When a free-standing (001) film of 2 cation layers cut from monoclinic (P21/c) ZrO2 (with 2 H2O taken up on each face per 27 Å² cell) is calculated with r2SCAN+rVV10 (remark: this method missed its lab check; the bare film is only metastable), the adsorption energy per H2O relative to the bare film (negative if favorable) is -1.746 eV.